Computed values

Compound, System, Method, Remark, Tail tilt angle θ from the surface normal [°]
unmodified molybdenum (110), "ordered monolayer of the carboxylic acid C7H5F9O2 (R-COOH → RCOO* + ½ H2, R = 1H,1H,2H,2H-perfluorohexyl), 2.86 molecules per nm², 1 per cell", rev-vdW-DF2, "this kind of calculation missed its lab check; such tilts were far too large; a carboxylate has bent over, and binds through its carbon too", 50
bare w-ZnO(10-10), "ordered monolayer of the amine C10H6F17N (R-NH2 → RNH2*, R = 1H,1H,2H,2H-perfluorodecyl), 2.98 molecules per nm², 1 per cell", rev-vdW-DF2, this kind of calculation missed its lab check; such tilts were far too large, 43
"bare tetragonal SrTiO3(001), TiO2-ended", "ordered monolayer of the alcohol C12H26O (R-OH → RO* + H*, R = dodecyl, H* on a surface anion), 3.3 molecules per nm², 1 per cell", rev-vdW-DF2, this kind of calculation missed its lab check; such tilts were far too large, 55
unmodified nickel (111), "ordered monolayer of the amine C18H39N (R-NH2 → RNH2*, R = octadecyl), 3.85 molecules per nm², 1 per cell", rev-vdW-DF2, this kind of calculation missed its lab check; such tilts were far too large, 46
bare Ir(111), "ordered monolayer of the sulfonic acid C8H18O3S (R-SO3H → RSO3* + ½ H2, R = octyl), 3.93 molecules per nm², 1 per cell", rev-vdW-DF2, this kind of calculation missed its lab check; such tilts were far too large, 43
unmodified tantalum (110), "ordered monolayer of the phosphonic acid C11H25O3P (R-PO(OH)2 → RPO3H* + ½ H2, R = undecyl), 4.35 molecules per nm², 1 per cell", rev-vdW-DF2, this kind of calculation missed its lab check; such tilts were far too large, 37
bare NiAl(110) surface, "ordered monolayer of the thiol C11H25NS (R-SH → RS* + ½ H2, R = 11-aminoundecyl), 4.33 molecules per nm², 1 per cell", rev-vdW-DF2, this kind of calculation missed its lab check; such tilts were far too large, 39
unmodified aluminum (111), "ordered monolayer of the alcohol C18H38O (R-OH → RO* + ½ H2, R = octadecyl), 4.84 molecules per nm², 1 per cell", rev-vdW-DF2, this kind of calculation missed its lab check; such tilts were far too large, 35
clean rutile TiO₂(110), "ordered monolayer of the carboxylic acid C13H26O2 (R-COOH → RCOO* + H*, R = dodecyl, H* on a surface anion), 2.61 molecules per nm², 1 per cell", rev-vdW-DF2, this kind of calculation missed its lab check; sensitive to the slab's thickness; such tilts were far too large, 63
bare AlN(10-10) surface, "ordered monolayer of the phosphonic acid C7H9O3P (R-PO(OH)2 → RPO3H* + H*, R = benzyl, H* on a surface anion), 3.24 molecules per nm², 1 per cell", rev-vdW-DF2, "this kind of calculation missed its lab check; such tilts were far too large; protons moved, so the layer isn't quite the equation's product", 63
unmodified rhodium (111), "ordered monolayer of the amine C12H27N (R-NH2 → RNH2*, R = dodecyl), 5.36 molecules per nm², 1 per cell", rev-vdW-DF2, this kind of calculation missed its lab check; such tilts were far too large, 5
bare MgO(100) surface, "ordered monolayer of the phosphonic acid C10H6F17O3P (R-PO(OH)2 → RPO3H* + H*, R = 1H,1H,2H,2H-perfluorodecyl, H* on a surface anion), 2.84 molecules per nm², 1 per cell", rev-vdW-DF2, this kind of calculation missed its lab check; such tilts were far too large, 46